Compound & Space group & Case & Theory & Result \\
\hline
CsCl-type PdCu & - & - & r²SCAN & N(E) within ~0.2 eV of EF 0.886 states/eV per atom; average electron speed at the Fermi level 3.366 10⁵ m/s \\
ScTi3 intermetallic & #63 & - & rev-vdW-DF2 & N(E) within ~0.2 eV of EF 0.933 states/eV per atom \\
Mg5TiAl2 & C222 & - & r²SCAN & N(E) within ~0.2 eV of EF 0.475 states/eV per atom; spin polarization near the Fermi level -8.31 %; maximum spin magnetic moment on a single atom 1.513 μB \\
TaIr & Pnma & - & LDA & N(E) within ~0.2 eV of EF 0.475 states/eV per atom \\
BaHg2 & Imma & on the lattice of BaIn2 & MN15-L & N(E) within ~0.2 eV of EF 0.769 states/eV per atom \\
Lu2Ga intermetallic & #139 & on the lattice of Y2Ga & SCAN & N(E) within ~0.2 eV of EF 0.749 states/eV per atom; average electron speed at the Fermi level 3.726 10⁵ m/s \\
W4Rh intermetallic & #139 & - & PBEsol & N(E) within ~0.2 eV of EF 1.301 states/eV per atom; polycrystalline shear modulus in the Voigt-Reuss-Hill approximation 79.00 GPa; VRH-averaged elastic modulus E 218.1 GPa; elastic modulus C11 368.9 GPa; elastic modulus C12 285.8 GPa; elastic modulus C13 267.1 GPa \\
Hf3S4Te2 & #12 & -1% biaxial strain in the (100) plane & LDA & N(E) within ~0.2 eV of EF 0.163 states/eV per atom \\